Calculated properties

We ran PBEsol on HSE06 geometries on Si-site Mg neighboring C-site P in 4H-carborundum (space group P6<sub>3</sub>mc, no. 186) (4H polytype, charge 0, spin 1/2, on the quasi-cubic site of C and the quasi-cubic site of Si, about Cs symmetry, nucleus: C with 3 Si at 1.81 to 1.82 Å and 1 Mg at 2.03 Å, 3.56 Å from the atom with the most spin, mean of 2 alike) and found that its isotropic ¹³C hyperfine coupling a is 3.42 MHz, its axial ¹³C hyperfine coupling b (A∥ = a + 2b) is 5.49 MHz and its net spin on the atom (in its Voronoi cell) is 0.056 electrons.
When a substitutional Au atom in cubic diamond (carbon) (charge +1, spin 1, about C3v symmetry, nucleus: C with 4 C at 1.54 to 1.57 Å, 2.95 Å from the atom with the most spin, mean of 3 alike) is calculated with DD-PBE0 on HSE06 geometries, the isotropic ¹³C hyperfine coupling a is 6.60 MHz, the axial ¹³C hyperfine coupling b (A∥ = a + 2b) is -0.56 MHz and the net spin on the atom (in its Voronoi cell) is 0.017 electrons.